Simulation summary

When an O atom (bonded to 2 In, 1 Ga and 1 Zn; to 1 In, 1 Ga and 1 Zn without the defect; 3.55 Å from the defect) at an O vacancy (charge +2; the missing O was bonded to 1 Ga and 2 Zn; nearest metals Zn at 2.0 Å, Zn at 2.0 Å, Ga at 2.6 Å, Ga at 2.9 Å and In at 3.7 Å) in amorphous InGaZnO4 is calculated with LAK on r²SCAN geometries (remark: such values missed their lab check; a learned potential made the glass; includes a lasting rearrangement of the glass), the NQCC C_Q for ¹⁷O is -1.85 MHz.